compound, system, method, remark, defect level (+4/+3) above EV of a-InGa3Zn2O8 [eV], defect level (+3/+2) above EV of a-InGa3Zn2O8 [eV]
V_O with 2 added H near the a-Al2O3/a-InGa3Zn2O8 interface, "5.2 Å deep in a-Al2O3, measured from interface 1", HSE06, one site in one model; one charge is only metastable; the passivant doesn't stay bonded at the defect; this method missed its lab check, 4.53, 0.24